Calculated properties

* Ni4PtFeMn4 (space group P4mm, tetragonal), (001) plane strained biaxially by +0.8%: HISS net magnetization 2.35 μB per atom
* Zn4S2SeTe (space group Pm), -2.4% biaxial strain in the (001) plane: r²SCAN orientationally averaged effective hole mass (harmonic average) 0.335 m0, elastic strain energy 10.08 meV per atom, direction-averaged in-plane stress σ_ip (positive for tension) -3.036 GPa
* rhombohedral Sb2Te3 (space group R-3m, rhombohedral), +3.38% shear deformation between [1-100] and [0001]: PBEsol+D3(BJ) elastic strain energy 5.443 meV per atom, shear component of the stress tensor 1.622 GPa
* PtCuMnMg (space group F-43m, cubic): r2SCAN+rVV10 (remark: not the ground state) DOS within ~0.2 eV of E_F 0.403 states/eV per atom, avg. Fermi velocity v_F 8.004 10⁵ m/s, electron spin polarization in an energy window around E_F -24.24 %, maximum atom-resolved spin moment 4.105 μ_B
* V2AlC MAX phase (space group P63/mmc): revTPSS DOS within ~0.2 eV of E_F 0.553 states/eV per atom
* PbLa2CaO6 (space group R-3, rhombohedral): HSE06 calculated minimum direct band gap 4.662 eV, median optical transition energy E_med 9.599 eV
* Mn5Fe (space group Cmmm): PBEsol+DMFT highest long-lived on-site d-electron moment in the paramagnetic (PM) phase 3.598 μ_B, largest instantaneous d-shell moment m_inst 3.743 μ_B
* HfPo (space group P63/mmc, hexagonal): PET-MAD-S 1.6 (machine-learned potential) formation energy from the elements -0.16 eV/atom
* Fe3Mn (space group P63/mmc, hexagonal): PET-OMat-S (machine-learned potential) (remark: without LO-TO splitting) highest optical phonon frequency at Γ 291 cm-1
* TiNiAl6 (space group C2): LDA (remark: doubtful: it includes the strain energy of another functional's geometry) E_rel (reference: C2/m ordering, 50% unlike pairs) -26.33 meV per atom
* YLuN2 (space group P-3m1), +2.4% biaxial strain in the (0001) plane: r²SCAN elastic strain energy 18.96 meV per atom, direction-averaged in-plane stress σ_ip (positive for tension) 9.183 GPa
* MoCs2I6 (space group P-3m1, trigonal), cell parameters taken from Cs2UI6: M06-SX maximum atom-resolved spin moment 1.844 μ_B